VNiB (Pnma)
functional: HSE06
calculated band gap: 0.00 eV